Simulation summary

The (01$\bar{1}$2) facet of rhombohedral MgPo (R$\bar{3}$m, #166) was studied in r2SCAN (remark: perhaps lowered by a distortion), where its surface energy σ equals 0.37 J m⁻².